First-principles data

We ran G0W0@r2SCAN on orthorhombic Th4Ba2LiRbCO3F12 [#65] and found that its calculated fundamental band gap from G₀W₀ is 4.65 eV.
When AgGaTe2 [P-4m2] is calculated with r2SCAN+rVV10, the volumetric mass density is 5.95 g/cm³, the E_hull (compound itself excluded from the hull) is 32 meV atom⁻¹ and the energy of cohesion is 3.07 eV/atom. Experimentally, AgGaTe2 (I-42d) has a cohesive energy of 2.81 eV per atom (heat of atomization). Experimentally, AgGaTe2 (chalcopyrite, I-42d) has a density of 5.96 g/cm³.
When K2HgSnTe4 [I-42m] is calculated with r2SCAN+rVV10, the magnetic moment per atom is 0.00 μB per atom.
When monoclinic V6HfO17 [#5] is calculated with HSE06, the magnetic moment per atom is 0.00 μB per atom.